When an ordered monolayer of the thiol C11H25NS (R-SH → RS* + H*, R = 11-aminoundecyl, H* on a surface anion) on pristine (0001) face of the α polymorph of Al2O3 is calculated with r²SCAN+rVV10 on rev-vdW-DF2 geometries (remark: this kind of calculation missed its lab check), the energetically most favorable coverage on a per-molecule basis (out of 2.56, 3.41 and 5.11) is 3.41 molecules/nm².
We ran rev-vdW-DF2 on a 6-layer stack of InSe in AbbA BccB AbbA BccB AbbA BccB stacking (sites lettered from the bottom, anions in capitals) (remark: not checked against measurements) and found that its unit-cell parameter frozen at the single-layer value is 4.035 Å, its interlayer E_bind (per interface) is 15.87 meV/Å^2, its change in electrostatic potential from the bottom vacuum to the top vacuum is -7.0 mV and its out-of-plane 2D polarization (positive upward) is -0.062 pC/m.
We ran ωB97M-V with measured sublimation enthalpies on the reaction 1/2 [RhCl(PF3)2]2(g) + 1/2 Zn(C2H5)2(g) → Rh(s) + 1/2 ZnCl2(g) + 2 PF3(g) + 1/2 C2H4(g) + 1/2 C2H6(g) (remark: this method missed its lab check) and found that its enthalpy of reaction at 298 K is -0.25 eV.
We ran r²SCAN (VASP) on substitutional Sn on the Ge site at the I3 (T2) (0001) stacking fault in germanium (Ge) (space group P63/mmc) (charge 0) and found that its V_rel (far from the fault) is 10.8 Å3.
When N on O's site next to S on O's site in wurtzite ZnO (space group P63mc) (charge -1, atom: S with 4 Zn at 2.22 to 2.27 Å, part of the defect) is calculated with r²SCAN ΔSCF (remark: such values missed their lab check, which had only other elements), the S 2p BE shift referenced to the sulfur-on-oxygen defect with charge 0 is -0.48 eV, the initial-state contribution to the S 2p core-level shift relative to substitutional S on the O site in charge state 0 is -0.45 eV and the final-state contribution to the S 2p core-level shift relative to S on the O site in charge state 0 is -0.03 eV.
When bis(ethylcyclopentadienyl)ruthenium adsorbed on a full inhibitor layer of butylphosphonic acid (bound by BuPO3H2 + OH* → PC4H10O3* + H2O; 3.3 per nm²) on amorphous HfO2 with 6.7 OH per nm² (1.19 nm² cell) is calculated with HSE06-D3(BJ)//r²SCAN+rVV10 (remark: not checked against measurements; one patch of a glass that a learned potential made), the adsorption energy for molecular (undissociated) adsorption, negative if favourable is -0.79 eV.
We ran ωB97M-V/SMD//B3LYP-D4 on the second intermediate in the aqueous cleavage of the Si-Ge bond of SiH(OH)2-GeH3 (a cluster model of SiGe) by water (3 further explicit waters, in pure water, associative path; at this point: with the bond broken and a new group on the center) and found that its IAO net charge q(Si) of the central atom is 1.68 e and its IAO atomic charge on the departing Ge atom is -0.35 e.
When interstitial F in amorphous In-Ga-Zn oxide (In:Ga:Zn = 2:1:1) (at a site where it rests at charge -1 as a fluoride ion, with F bonded to In at 2.15 Å, Zn at 2.23 Å, In at 2.24 Å, Fermi level at the conduction band minimum, against ½F2) is calculated with hybrid DFT (HSE06) (remark: a learned potential made the glass; not checked against measurements; one site in one model), the E^f (q = -1) is -2.98 eV.
When an O vacancy with added 2 F near the interface of SiO2 on the polar faces of 4H-SiC (0.9 Å into the amorphous SiO2 from interface 1, the Si face, (0001), of 4H-SiC against SiO2) is calculated with HISS (remark: one site in one model; shallow levels aren't counted), the energetically favored charge state across the whole 4H-SiC bandgap is 0.00 e.
We ran ωB97M-V//ωB97X-D3(BJ) on the gas-phase dissociative ionization e⁻ + Cp → C5H4 (SMILES [C]1C=CC=C1) + H⁺ + 2 e⁻ (parent molecule: cyclopentadienyl radical) (remark: not checked against measurements) and found that its thermodynamic energy threshold E_thr at 0 K is 18.30 eV.
We ran scalar-relativistic MP2 on a single gas-phase pair of neutral Zr and Nb atoms (lowest electronic state found, classical scattering by the repulsive part of the potential, by centre-of-mass energy) (remark: not checked against measurements; far from CCSD(T), as second order isn't enough) and found that its diffusion cross-section Q⁽¹⁾ at E = 100 eV is 4.57 Å², its diffusion cross-section Q⁽¹⁾ at E = 300 eV is 3.03 Å² and its diffusion cross-section Q⁽¹⁾ at E = 1000 eV is 1.70 Å².
We ran DFT (r2SCAN) on an interstitial O2 molecule in a-InGaZnO of composition In:Ga:Zn = 2:1:2 (charge 0, as a triplet O2 molecule, with O bonded to no metal, and O bonded to Zn at 2.32 Å) (remark: a learned potential made the glass) and found that its r(O–O) is 1.218 Å, its highest harmonic vibrational frequency of the defect atoms (host fixed) is 1464 cm^-1 and its mean atoms-in-molecules (AIM) charge of that oxygen is -0.11 e.
When C36 TiCr2 (r2SCAN structure) is calculated with HSE06 + Boltzmann transport with a constant mean free path (remark: not checked against measurements), the Δρ⊥/ρ0 (orbital, averaged over three axes, Bλ = 100 T·nm) is 2.1 %, the Δρ⊥/ρ0 (orbital, averaged over three axes, Bλ = 1000 T·nm) is 41 %, the orbital contribution to the longitudinal magnetoresistance at Bλ = 100 T nm, averaged over x, y and z is 0.65 % and the orbital contribution to the longitudinal magnetoresistance at Bλ = 1000 T nm, averaged over x, y and z is 9.0 %.
We ran DFT (r2SCAN) on InGaZnO4 (R3m) with [Sn_Zn] = 7.7×10²⁰ cm⁻³ (6.25% of all Zn sites) (crystal with Ga and Zn in separate layers, periodic array of neutral dopants, at the undoped r2SCAN lattice, site symmetry 3m) (remark: not checked against measurements) and found that its mean bond distance between the tin atom and its first neighbours is 2.039 Å, its smallest interatomic separation between Sn and its nearest neighbors (NN) is 2.038 Å, its maximum nearest-neighbour distance of Sn is 2.040 Å, its Sn displacement from the substitutional site is 0.03 Å and its average first-nearest-neighbor (1NN) distance at the host site prior to substitution is 1.987 Å.
When S substituting for Ni at the metastable form of the coincidence interface of Si-terminated NiSi2(111) with O-terminated α-quartz SiO2(0001) (one solute atom per 0.88 nm², matched at 7:4 surface cells, rotated by 19.1°, SiO2 strained by 2.4% and 2.4%) is calculated with DFT (r2SCAN) (remark: not checked against measurements; an idealized interface, with no sites tried inside the SiO2; the partner has distorted; the clean interface may be only metastable; the fracture surfaces are metastable; the conductor would break within itself first; the bare oxygen-rich face may have a lower form), the energy to move a solute from a substitutional site in bulk NiSi2 to the NiSi2 fracture surface (negative if bound) is -5.78 eV.
When the reaction Mo(C6H6)2 → C12H11Mo* + H* (by C-H scission, on the surface's metal atoms) at a full inhibitor layer of acetylacetone (enol) (bound by Hacac → C5H7O2* + ½ H2; 3.4 per nm²), less one molecule per cell, on bare TiN(100) (1.78 nm² cell, gas at 10 Pa) is calculated with transition-state theory on optB88-vdW//r²SCAN+rVV10 (remark: not checked against measurements; a structure isn't fully relaxed; from a constrained structure, not a true saddle; its electronic state is in doubt; the final products' energy is unknown; with estimated vibrations), the log10 of the net rate per site in s⁻¹ at 150 °C, ignoring competing reactions is -28.1, the log10 of the net rate per site in s⁻¹ at 250 °C, ignoring competing reactions is -22.7 and the log10 of the net rate per site in s⁻¹ at 350 °C, ignoring competing reactions is -19.0.
When an O atom (bonded to 1 In and 2 Ga; 3.67 Å from the defect) at an O vacancy (charge 0; the missing O was bonded to 1 In, 1 Ga and 1 Zn; nearest metals Ga at 1.4 Å, Zn at 2.0 Å, In at 2.0 Å, In at 3.3 Å and Zn at 3.4 Å) in In-Ga-Zn oxide (amorphous, 2:3:1 metal atomic ratio) is calculated with DFT (r2SCAN) (remark: not checked against measurements; a learned potential made the glass; with the core hole its sign may differ), the initial-state ΔBE(O 1s) vs. the O mean in the defect-free film is -0.35 eV and the O 1s BE shift (initial state only, same atom, defective minus pristine) is -0.39 eV.
We ran r²SCAN-D4/SMD//B3LYP-D4 on the aqueous cleavage of the Si-O bond of SiF3-OAs(OH)2 (a cluster model of arsenic-doped oxide) by water (helped by H3PO4) (3 further explicit waters, etchant at 1 mol/L, associative path) (remark: this method missed its lab check; in ωB97M-V/SMD it lies below a neighboring minimum, so is no barrier from that side) and found that its G(TS4) − G(separated reactants) for Si-O cleavage at 25 °C is 23.2 kJ/mol.
We ran rev-vdW-DF2 on PH3 on the bare iridium (111) surface (coverage 0.98 per nm², reacted: split into PH2 (on Ir) and H (on Ir), 1 P-H bond opened) (remark: the same calculation in r2SCAN+rVV10 missed its lab check; other products may be lower) and found that its adsorption energy with surface reaction, referenced to the gas-phase molecule (exothermic negative) is -2.40 eV.
When the gas-phase reaction InH2(NH2) → InH + NH3 is calculated with transition-state theory on ωB97M(2)//PBE0-D3(BJ) (remark: not checked against measurements), the log10 of the high-pressure-limit unimolecular rate constant k∞ in s⁻¹ at 200 °C is -10.9, the log10 of the high-pressure-limit unimolecular rate constant k∞ in s⁻¹ at 300 °C is -6.6 and the log10 of the high-pressure-limit unimolecular rate constant k∞ in s⁻¹ at 400 °C is -3.6.
We ran ωB97M-V//ωB97X-D3(BJ) on the gas-phase dissociative ionization e⁻ + Si(OMe)2(OtBu) → Si(OMe)2⁺ + OtBu + 2 e⁻ (remark: not checked against measurements) and found that its thermodynamic energy threshold E_thr at 0 K is 11.31 eV.
When P42/nmc tetragonal ZrO2, Lu on 6.25% of cation sites, compensating O vacancies on 1.56% of O sites (stress-free, one quasi-random Zr30Lu2O63 cell) is calculated with DFT (r2SCAN) (remark: the same calculation in r2SCAN+rVV10 missed its lab check), the relative energy with respect to the ferroelectric Pca2_1 phase is 8.5 meV per formula unit.
When the gas-phase dissociative electron attachment e⁻ + iPrOH → CH3CHOH⁻ + CH3 (parent molecule: isopropanol) is calculated with PBE0-D3(BJ)//ωB97X-D3(BJ) (remark: not checked against measurements), the thermodynamic energy threshold E_thr at 0 K is 4.00 eV.
When the gas-phase dissociative electron attachment e⁻ + Fe(CO)3(N2) → Fe(CO)2(N2)⁻ + CO is calculated with PBE0-D3(BJ)//ωB97X-D3(BJ) (remark: not checked against measurements; the double hybrid and the other functionals disagree), the thermodynamic energy threshold E_thr at 0 K is 0.11 eV.